Relaxed structures from a DFT study of a vacancy of As next to interstitial H in GaAs (F-43m)

They can include metastable forms and reference structures, such as a clean host or a free molecule. Learned potentials proposed many of the starting structures, and made any amorphous part.

A periodic cell (As107Ga108H, charge +1, net moment 1 μB), relaxed in HSE06:
216
Lattice="0 0 -17.0037 17.0042 0 0 0 -17.0043 0" pbc="T T T"
Ga 2.872 -14.189 -16.973
Ga 8.518 -14.186 -16.989
Ga 14.168 -14.169 -16.998
Ga 11.344 -11.344 -16.993
Ga 16.986 -11.308 -16.979
Ga 8.52 -8.54 -16.974
Ga 14.165 -8.498 -16.996
Ga 11.338 -5.671 -16.998
Ga 16.988 -5.652 -16.996
Ga 5.64 -5.65 -16.978
Ga 2.83 -2.828 -16.996
Ga 8.501 -2.832 -16.998
Ga 14.166 -2.83 -17.001
Ga 0.003 -0.002 -16.998
Ga 5.676 -0.007 -16.993
Ga 11.338 -0.002 -16.999
As 1.418 -15.587 -15.582
As 7.09 -15.593 -15.579
As 12.755 -15.589 -15.583
As 9.925 -12.758 -15.579
As 15.586 -12.753 -15.582
As 4.275 -12.744 -15.592
As 1.456 -9.912 -15.621
As 7.075 -9.943 -15.592
As 12.754 -9.919 -15.582
As 4.244 -7.124 -15.621
As 9.919 -7.086 -15.583
As 15.589 -7.086 -15.586
As 1.418 -4.253 -15.586
As 12.754 -4.252 -15.585
As 7.085 -4.249 -15.582
As 4.251 -1.418 -15.582
As 9.921 -1.419 -15.583
As 15.588 -1.418 -15.585
Ga 0.003 -14.169 -14.165
Ga 5.675 -14.169 -14.17
Ga 11.341 -14.174 -14.162
Ga 2.841 -11.342 -14.181
Ga 8.501 -11.343 -14.17
Ga 14.17 -11.336 -14.163
Ga 0.02 -8.503 -14.187
Ga 5.674 -8.51 -14.181
Ga 11.337 -8.505 -14.164
Ga 2.835 -5.688 -14.187
Ga 8.501 -5.671 -14.165
Ga 14.171 -5.67 -14.167
Ga 0.002 -2.835 -14.167
Ga 5.668 -2.833 -14.163
Ga 11.338 -2.836 -14.167
Ga 2.837 0 -14.164
Ga 8.506 -0.005 -14.162
Ga 14.172 -0.001 -14.167
As 4.255 -15.585 -12.755
As 15.588 -15.586 -12.752
As 1.421 -12.749 -12.758
As 4.253 -9.921 -12.762
As 9.917 -9.923 -12.755
As 15.596 -9.917 -12.763
As 1.421 -7.089 -12.758
As 7.081 -7.089 -12.758
As 12.753 -7.086 -12.751
As 4.249 -4.26 -12.763
As 9.918 -4.252 -12.752
As 15.587 -4.251 -12.753
As 1.418 -1.417 -12.751
As 12.754 -1.417 -12.752
As 9.921 -15.589 -12.748
As 7.088 -12.756 -12.749
As 12.754 -12.753 -12.747
As 7.085 -1.418 -12.747
Ga 5.668 -17.002 -11.335
Ga 2.836 -14.17 -11.342
Ga 8.504 -14.172 -11.332
Ga 14.172 -14.171 -11.334
Ga 0 -11.336 -11.343
Ga 5.668 -11.336 -11.342
Ga 11.334 -11.336 -11.335
Ga 2.838 -8.506 -11.344
Ga 8.502 -8.504 -11.342
Ga 14.175 -8.504 -11.34
Ga 0.002 -5.669 -11.341
Ga 5.668 -5.668 -11.343
Ga 11.336 -5.668 -11.335
Ga 2.836 -2.838 -11.34
Ga 8.503 -2.836 -11.334
Ga 14.171 -2.834 -11.336
Ga 0 0 -11.335
Ga 11.338 -0.002 -11.334
As 1.418 -15.583 -9.922
As 7.085 -15.586 -9.915
As 12.753 -15.587 -9.918
As 4.252 -12.754 -9.924
As 9.918 -12.753 -9.915
As 15.59 -12.751 -9.921
As 1.416 -9.917 -9.926
As 7.086 -9.92 -9.924
As 12.752 -9.918 -9.921
As 4.249 -7.084 -9.926
As 9.915 -7.086 -9.922
As 15.587 -7.084 -9.922
As 1.416 -4.251 -9.922
As 7.083 -4.254 -9.921
As 12.752 -4.25 -9.92
As 4.25 -1.415 -9.921
As 9.919 -1.417 -9.918
As 15.586 -1.416 -9.92
Ga 2.831 -17.001 -8.505
Ga 5.668 -14.167 -8.504
Ga 11.337 -14.171 -8.501
Ga 17.002 -14.172 -8.505
Ga 2.827 -11.343 -8.519
Ga 8.499 -11.336 -8.504
Ga 14.167 -11.338 -8.508
Ga 0 -8.502 -8.51
Ga 5.675 -8.495 -8.519
Ga 11.333 -8.499 -8.505
Ga 2.834 -5.668 -8.51
Ga 8.504 -5.666 -8.505
Ga 14.169 -5.667 -8.506
Ga -0.001 -2.833 -8.506
Ga 5.67 -2.831 -8.508
Ga 11.337 -2.833 -8.503
Ga 8.503 0 -8.502
Ga 14.169 -0.001 -8.503
As 4.255 -15.585 -7.083
As 9.918 -15.586 -7.084
As 15.586 -15.585 -7.087
As 1.419 -12.75 -7.084
As 7.084 -12.752 -7.08
As 12.754 -12.752 -7.086
As 4.25 -9.918 -7.11
As 9.917 -9.923 -7.083
As 15.58 -9.911 -7.092
As 1.411 -7.079 -7.088
As 7.082 -7.087 -7.084
As 12.749 -7.083 -7.089
As 9.917 -4.25 -7.087
As 4.243 -4.243 -7.092
As 15.584 -4.248 -7.089
As 1.415 -1.412 -7.089
As 7.084 -1.417 -7.086
As 12.752 -1.415 -7.086
Ga 2.825 -14.18 -5.671
Ga 8.504 -14.172 -5.664
Ga 14.167 -14.173 -5.671
Ga 5.655 -11.323 -5.695
Ga 11.339 -11.338 -5.667
Ga 16.981 -11.345 -5.687
Ga 2.84 -8.508 -5.707
Ga 8.512 -8.493 -5.671
Ga 14.161 -8.499 -5.672
Ga 11.336 -5.664 -5.672
Ga 16.998 -5.662 -5.669
Ga 5.677 -5.645 -5.687
Ga 2.831 -2.825 -5.672
Ga 8.505 -2.831 -5.671
Ga 14.168 -2.832 -5.67
Ga 5.67 -0.002 -5.667
Ga 11.336 0 -5.669
Ga 17 0 -5.672
As 7.087 -15.591 -4.252
As 12.752 -15.586 -4.251
As 9.923 -12.755 -4.252
As 1.386 -9.87 -4.265
As 12.752 -9.919 -4.252
As 4.202 -7.054 -4.265
As 15.573 -7.076 -4.26
As 1.408 -4.237 -4.26
As 12.749 -4.248 -4.253
As 4.251 -1.416 -4.252
As 9.918 -1.416 -4.251
As 15.584 -1.413 -4.253
As 1.418 -15.59 -4.246
As 4.289 -12.759 -4.238
As 15.584 -12.752 -4.247
As 7.091 -9.957 -4.238
As 9.922 -7.086 -4.246
As 7.084 -4.248 -4.247
Ga 2.603 -11.532 -3.024
Ga 5.864 -8.271 -3.024
Ga 5.698 -14.193 -2.798
Ga 11.337 -14.174 -2.83
Ga 16.99 -14.187 -2.839
Ga 8.525 -11.365 -2.798
Ga 14.163 -11.337 -2.831
Ga 11.343 -8.503 -2.83
Ga 16.968 -8.471 -2.814
Ga 8.519 -5.653 -2.839
Ga 14.163 -5.66 -2.832
Ga 2.803 -5.631 -2.814
Ga 5.669 -2.827 -2.832
Ga 11.337 -2.83 -2.835
Ga 16.996 -2.827 -2.832
Ga 2.835 -0.007 -2.83
Ga 8.506 -0.001 -2.83
Ga 14.167 -0.001 -2.835
As 4.255 -15.6 -1.412
As 9.925 -15.593 -1.414
As 15.583 -15.591 -1.408
As 1.399 -12.774 -1.36
As 7.103 -12.771 -1.395
As 12.754 -12.756 -1.415
As 9.932 -9.923 -1.412
As 15.576 -9.917 -1.415
As 1.395 -7.063 -1.425
As 7.106 -7.067 -1.36
As 12.753 -7.083 -1.416
As 4.249 -4.24 -1.415
As 9.923 -4.247 -1.408
As 15.578 -4.242 -1.419
As 1.415 -1.417 -1.416
As 7.088 -1.417 -1.415
As 12.751 -1.415 -1.414
H 4.751 -10.421 -0.993
Ga 2.869 -8.537 -0.12
Ga 5.657 -11.326 -0.044

A periodic cell (As107Ga108H, charge +2), relaxed in HSE06:
216
Lattice="0 0 -17.0037 17.0042 0 0 0 -17.0043 0" pbc="T T T"
Ga 5.716 -16.992 -16.99
Ga 14.143 -14.14 -16.973
Ga 11.336 -11.328 -17.002
Ga 16.974 -11.309 -16.973
Ga 14.162 -8.502 -17.002
Ga 5.67 -5.673 -17.001
Ga 2.822 -2.882 -16.99
Ga 8.508 -2.836 -17.001
As 7.12 -15.587 -15.585
As 12.741 -15.585 -15.586
As 15.604 -12.77 -15.57
As 9.923 -12.748 -15.586
As 1.415 -9.907 -15.586
As 7.095 -9.91 -15.578
As 12.761 -9.926 -15.584
As 4.255 -7.088 -15.586
As 9.923 -7.089 -15.583
As 15.582 -7.089 -15.586
As 1.417 -4.286 -15.585
As 7.094 -4.26 -15.59
As 12.744 -4.26 -15.578
As 4.272 -1.438 -15.62
As 9.922 -1.421 -15.586
As 4.274 -12.72 -15.539
As 15.554 -1.44 -15.539
H 0.987 -15.158 -15.174
Ga 0.059 -14.23 -14.236
Ga 5.716 -14.181 -14.18
Ga 11.332 -14.164 -14.163
Ga 8.509 -11.335 -14.167
Ga 14.177 -11.342 -14.162
Ga 5.67 -8.5 -14.165
Ga 11.342 -8.508 -14.168
Ga 16.998 -8.498 -14.163
Ga 2.844 -5.688 -14.157
Ga 8.509 -5.675 -14.162
Ga 14.169 -5.675 -14.167
Ga 0.011 -2.881 -14.18
Ga 11.335 -2.836 -14.165
Ga 8.523 -0.01 -14.157
Ga 14.144 -16.973 -14.142
Ga 2.803 -11.31 -14.142
Ga 5.698 -2.864 -14.149
Ga 3.1 -0.266 -13.881
As 15.608 -15.57 -12.776
As 1.4 -12.774 -12.776
As 12.753 -12.752 -12.752
As 9.921 -9.919 -12.751
As 15.586 -9.919 -12.752
As 12.753 -7.087 -12.751
As 9.924 -15.586 -12.747
As 4.277 -15.54 -12.716
As 7.087 -12.749 -12.748
As 4.252 -9.915 -12.748
As 1.416 -7.09 -12.747
As 7.087 -7.087 -12.75
As 4.253 -4.258 -12.747
As 9.921 -4.253 -12.75
As 15.583 -4.253 -12.748
As 1.37 -1.443 -12.716
As 7.092 -1.418 -12.747
As 12.75 -1.418 -12.748
Ga 16.976 -16.972 -11.311
Ga 8.509 -14.169 -11.334
Ga 14.179 -14.163 -11.345
Ga 2.802 -14.142 -11.311
Ga 5.667 -11.332 -11.331
Ga 11.337 -11.334 -11.333
Ga 16.997 -11.345 -11.345
Ga 2.834 -8.503 -11.328
Ga 8.505 -8.503 -11.333
Ga 14.168 -8.503 -11.333
Ga -0.001 -5.675 -11.334
Ga 5.676 -5.676 -11.326
Ga 11.337 -5.671 -11.333
Ga 2.849 -2.863 -11.303
Ga 8.51 -2.842 -11.326
Ga 14.166 -2.833 -11.331
Ga 5.697 -0.015 -11.303
Ga 11.337 0.001 -11.328
As 1.415 -15.585 -9.907
As 7.095 -15.58 -9.909
As 12.762 -15.584 -9.928
As 9.92 -12.751 -9.919
As 15.586 -12.752 -9.92
As 4.252 -12.749 -9.916
As 1.414 -9.928 -9.928
As 7.086 -9.919 -9.919
As 12.752 -9.918 -9.919
As 4.252 -7.087 -9.916
As 9.92 -7.085 -9.918
As 15.585 -7.086 -9.919
As 1.41 -4.261 -9.909
As 7.087 -4.253 -9.915
As 12.753 -4.252 -9.919
As 4.252 -1.418 -9.909
As 9.921 -1.417 -9.916
As 15.583 -1.418 -9.916
Ga 5.669 -14.167 -8.5
Ga 11.342 -14.169 -8.508
Ga 16.998 -14.163 -8.498
Ga 2.833 -11.329 -8.502
Ga 8.505 -11.334 -8.502
Ga 14.168 -11.333 -8.503
Ga -0.001 -8.508 -8.508
Ga 5.672 -8.502 -8.5
Ga 11.336 -8.502 -8.501
Ga 2.839 -5.674 -8.495
Ga 8.505 -5.671 -8.499
Ga 14.168 -5.671 -8.502
Ga 5.675 -2.841 -8.494
Ga 11.336 -2.838 -8.5
Ga 17.001 -2.835 -8.5
Ga 2.834 0 -8.495
Ga 8.508 -0.005 -8.495
Ga 14.163 0.001 -8.502
As 4.254 -15.587 -7.088
As 9.922 -15.585 -7.088
As 15.581 -15.585 -7.089
As 7.085 -12.751 -7.087
As 12.752 -12.751 -7.088
As 1.415 -12.747 -7.09
As 4.251 -9.917 -7.086
As 9.919 -9.918 -7.086
As 15.585 -9.917 -7.088
As 1.415 -7.088 -7.088
As 7.086 -7.085 -7.084
As 12.752 -7.085 -7.086
As 4.252 -4.252 -7.082
As 9.919 -4.251 -7.084
As 15.585 -4.251 -7.087
As 1.416 -1.42 -7.088
As 7.086 -1.417 -7.082
As 12.751 -1.417 -7.086
Ga 2.842 -14.158 -5.687
Ga 8.507 -14.164 -5.673
Ga 14.167 -14.167 -5.676
Ga 5.674 -11.328 -5.674
Ga 11.336 -11.333 -5.671
Ga 17.002 -11.333 -5.676
Ga 2.838 -8.497 -5.673
Ga 8.505 -8.5 -5.67
Ga 14.168 -8.502 -5.671
Ga 5.671 -5.669 -5.668
Ga 11.334 -5.671 -5.67
Ga 16.998 -5.673 -5.673
Ga 2.833 -2.835 -5.672
Ga 8.503 -2.837 -5.668
Ga 14.162 -2.84 -5.674
Ga 5.669 0.001 -5.672
Ga 11.331 -0.004 -5.673
Ga 16.992 -0.008 -5.687
As 1.415 -15.585 -4.285
As 7.091 -15.591 -4.257
As 12.743 -15.578 -4.262
As 9.919 -12.75 -4.253
As 4.25 -12.749 -4.256
As 15.581 -12.746 -4.255
As 1.408 -9.909 -4.262
As 7.086 -9.916 -4.253
As 12.752 -9.918 -4.253
As 4.251 -7.083 -4.252
As 9.918 -7.084 -4.252
As 15.584 -7.085 -4.253
As 1.421 -4.257 -4.257
As 12.75 -4.252 -4.253
As 4.253 -1.419 -4.253
As 9.917 -1.417 -4.252
As 15.583 -1.416 -4.256
As 7.084 -4.25 -4.25
Ga 2.821 -16.992 -2.881
Ga 0.008 -14.179 -2.882
Ga 5.692 -14.151 -2.858
Ga 2.846 -11.304 -2.862
Ga 16.985 -2.858 -2.858
Ga 14.138 -0.012 -2.862
Ga 11.333 -14.166 -2.836
Ga 8.508 -11.328 -2.84
Ga 14.165 -11.331 -2.833
Ga 5.674 -8.496 -2.84
Ga 11.335 -8.501 -2.837
Ga 17 -8.499 -2.836
Ga 2.833 -5.673 -2.835
Ga 8.503 -5.668 -2.836
Ga 14.162 -5.674 -2.84
Ga 5.669 -2.835 -2.834
Ga 11.33 -2.84 -2.84
Ga 8.507 0.001 -2.835
As 4.265 -15.622 -1.43
As 9.922 -15.586 -1.421
As 15.551 -15.537 -1.442
As 1.367 -12.717 -1.442
As 7.091 -12.749 -1.417
As 12.748 -12.747 -1.419
As 4.251 -9.911 -1.418
As 9.92 -9.916 -1.418
As 15.582 -9.914 -1.419
As 1.416 -7.088 -1.421
As 7.086 -7.083 -1.417
As 12.75 -7.086 -1.417
As 4.253 -4.253 -1.418
As 9.917 -4.251 -1.417
As 15.583 -4.257 -1.417
As 1.451 -1.431 -1.43
As 7.087 -1.419 -1.418
As 12.745 -1.417 -1.418
Ga 3.086 -13.888 -0.256
Ga 16.723 -0.252 -0.255
Ga 8.522 -14.158 -0.008
Ga 5.695 -11.305 -0.013
Ga 2.834 -8.495 0
Ga 8.508 -8.497 -0.003
Ga 11.331 -5.674 -0.003
Ga 16.993 -5.688 -0.008
Ga 14.139 -2.861 -0.013
Ga 11.329 0 0

A periodic cell (As107Ga108H, charge +1, net moment 1 μB), relaxed in HSE06:
216
Lattice="0 0 -17.0037 17.0042 0 0 0 -17.0043 0" pbc="T T T"
Ga 8.512 -14.173 -16.999
Ga 14.147 -14.141 -16.969
Ga 11.336 -11.333 -16.999
Ga 16.975 -11.312 -16.969
Ga 2.836 -8.497 -16.999
Ga 14.168 -8.501 -16.999
Ga 0.003 -5.677 -16.999
Ga 5.679 -5.676 -17
Ga 2.872 -2.871 -16.975
Ga 8.511 -2.844 -17
Ga 5.705 -0.037 -16.975
Ga 11.331 -0.002 -16.999
As 7.1 -15.593 -15.582
As 12.742 -15.586 -15.582
As 9.921 -12.753 -15.584
As 15.566 -12.732 -15.566
As 1.416 -9.908 -15.582
As 7.092 -9.916 -15.576
As 12.748 -9.913 -15.584
As 4.256 -7.087 -15.584
As 9.923 -7.088 -15.583
As 15.587 -7.087 -15.584
As 1.422 -4.265 -15.582
As 7.097 -4.263 -15.586
As 12.75 -4.258 -15.576
As 4.274 -1.44 -15.584
As 9.922 -1.422 -15.584
As 4.277 -12.734 -15.526
As 15.568 -1.443 -15.526
H 0.902 -15.07 -15.225
Ga 2.788 -16.96 -14.291
Ga 0.014 -14.184 -14.236
Ga 11.332 -14.166 -14.158
Ga 8.507 -11.341 -14.162
Ga 14.153 -11.319 -14.155
Ga 5.668 -8.502 -14.162
Ga 11.336 -8.502 -14.164
Ga 17 -8.497 -14.158
Ga 2.843 -5.677 -14.159
Ga 8.509 -5.675 -14.165
Ga 14.175 -5.673 -14.162
Ga 5.687 -2.853 -14.16
Ga 11.336 -2.834 -14.162
Ga 8.511 -0.009 -14.159
Ga 14.154 -16.971 -14.14
Ga 5.689 -14.207 -14.138
Ga 2.801 -11.32 -14.14
Ga 0.037 -2.855 -14.138
As 4.219 -15.603 -12.78
As 15.609 -15.568 -12.768
As 1.398 -12.774 -12.767
As 1.433 -1.386 -12.779
As 9.921 -15.589 -12.746
As 7.089 -12.756 -12.746
As 12.75 -12.751 -12.746
As 4.253 -9.921 -12.747
As 9.92 -9.92 -12.748
As 15.585 -9.916 -12.745
As 1.419 -7.087 -12.746
As 7.086 -7.086 -12.749
As 12.754 -7.086 -12.748
As 4.253 -4.252 -12.749
As 9.92 -4.252 -12.749
As 15.59 -4.255 -12.746
As 7.086 -1.419 -12.749
As 12.755 -1.418 -12.747
Ga 2.834 -14.172 -11.349
Ga 8.505 -14.174 -11.327
Ga 14.181 -14.167 -11.342
Ga 5.668 -11.341 -11.33
Ga 11.334 -11.336 -11.327
Ga 17.001 -11.346 -11.342
Ga 2.835 -8.504 -11.329
Ga 8.503 -8.504 -11.331
Ga 14.17 -8.5 -11.327
Ga 0.004 -5.671 -11.327
Ga 5.669 -5.67 -11.33
Ga 11.338 -5.668 -11.331
Ga 2.835 -2.821 -11.347
Ga 8.504 -2.835 -11.33
Ga 14.175 -2.834 -11.33
Ga 0.002 0 -11.348
Ga 5.655 -0.001 -11.348
Ga 11.338 -0.001 -11.329
As 1.418 -15.588 -9.928
As 7.08 -15.592 -9.924
As 12.761 -15.585 -9.924
As 4.248 -12.76 -9.924
As 9.919 -12.755 -9.913
As 15.588 -12.753 -9.916
As 1.415 -9.927 -9.924
As 7.085 -9.922 -9.917
As 12.753 -9.919 -9.914
As 4.252 -7.087 -9.915
As 9.92 -7.086 -9.917
As 15.589 -7.085 -9.912
As 7.087 -4.252 -9.916
As 12.756 -4.251 -9.917
As 1.422 -4.247 -9.924
As 4.25 -1.416 -9.922
As 9.921 -1.418 -9.915
As 15.594 -1.414 -9.924
Ga 0.004 -14.174 -8.509
Ga 5.67 -14.173 -8.508
Ga 11.342 -14.172 -8.502
Ga 2.835 -11.339 -8.508
Ga 8.503 -11.337 -8.498
Ga 14.171 -11.337 -8.5
Ga 0.002 -8.508 -8.502
Ga 5.67 -8.505 -8.5
Ga 11.337 -8.503 -8.499
Ga 2.835 -5.667 -8.503
Ga 8.504 -5.67 -8.501
Ga 14.171 -5.668 -8.498
Ga 0.003 -2.836 -8.508
Ga 5.669 -2.834 -8.504
Ga 11.339 -2.836 -8.5
Ga 2.833 0.001 -8.51
Ga 8.501 -0.001 -8.503
Ga 14.173 -0.001 -8.508
As 4.254 -15.59 -7.091
As 9.922 -15.59 -7.086
As 15.588 -15.587 -7.09
As 1.417 -12.754 -7.09
As 7.083 -12.757 -7.086
As 12.756 -12.754 -7.082
As 4.251 -9.925 -7.087
As 9.92 -9.921 -7.083
As 15.588 -9.921 -7.082
As 1.419 -7.088 -7.086
As 7.087 -7.087 -7.084
As 12.755 -7.086 -7.083
As 4.253 -4.252 -7.085
As 9.922 -4.253 -7.084
As 15.591 -4.249 -7.086
As 1.42 -1.419 -7.09
As 7.086 -1.419 -7.085
As 12.759 -1.417 -7.087
Ga 2.844 -14.165 -5.684
Ga 8.506 -14.169 -5.672
Ga 14.175 -14.172 -5.671
Ga 0.002 -11.341 -5.671
Ga 5.672 -11.336 -5.67
Ga 11.337 -11.337 -5.667
Ga 2.839 -8.506 -5.671
Ga 8.505 -8.503 -5.668
Ga 14.171 -8.503 -5.667
Ga -0.001 -5.671 -5.672
Ga 5.671 -5.67 -5.67
Ga 11.337 -5.671 -5.668
Ga 2.836 -2.834 -5.673
Ga 8.505 -2.837 -5.67
Ga 14.17 -2.837 -5.67
Ga 5.669 -0.002 -5.673
Ga 11.34 -0.004 -5.671
Ga 16.999 -0.009 -5.684
As 1.419 -15.589 -4.276
As 7.091 -15.596 -4.254
As 12.754 -15.583 -4.252
As 9.919 -12.755 -4.251
As 1.413 -9.919 -4.252
As 7.087 -9.922 -4.252
As 12.755 -9.921 -4.251
As 4.254 -7.09 -4.254
As 9.921 -7.087 -4.251
As 15.589 -7.085 -4.251
As 1.426 -4.257 -4.254
As 7.088 -4.254 -4.252
As 12.756 -4.252 -4.252
As 4.257 -1.423 -4.25
As 9.924 -1.419 -4.254
As 4.25 -12.757 -4.248
As 15.588 -12.754 -4.246
As 15.591 -1.416 -4.248
Ga 2.827 -16.997 -2.87
Ga 0.014 -14.184 -2.863
Ga 5.689 -14.162 -2.847
Ga 11.334 -14.17 -2.833
Ga 2.844 -11.321 -2.843
Ga 8.506 -11.335 -2.836
Ga 14.169 -11.335 -2.83
Ga 0 -8.5 -2.833
Ga 5.674 -8.503 -2.837
Ga 11.338 -8.504 -2.834
Ga 2.839 -5.678 -2.835
Ga 8.506 -5.671 -2.835
Ga 14.169 -5.672 -2.836
Ga 16.997 -2.855 -2.847
Ga 5.676 -2.841 -2.832
Ga 11.337 -2.84 -2.837
Ga 8.512 -0.005 -2.835
Ga 14.156 -0.01 -2.842
As 4.278 -15.639 -1.42
As 9.921 -15.589 -1.417
As 15.575 -15.549 -1.411
As 7.09 -12.756 -1.411
As 12.749 -12.751 -1.419
As 1.379 -12.74 -1.412
As 4.252 -9.917 -1.412
As 9.921 -9.921 -1.417
As 15.586 -9.915 -1.419
As 1.419 -7.087 -1.417
As 7.09 -7.09 -1.418
As 12.755 -7.087 -1.417
As 4.261 -4.266 -1.422
As 9.924 -4.255 -1.417
As 15.59 -4.256 -1.411
As 1.469 -1.444 -1.421
As 7.1 -1.426 -1.422
As 12.751 -1.418 -1.412
Ga 3.074 -13.952 -0.201
Ga 16.787 -0.24 -0.201
Ga 5.687 -11.32 -0.004
Ga 8.508 -8.503 0
Ga 11.337 -5.674 0
Ga 14.154 -2.853 -0.004
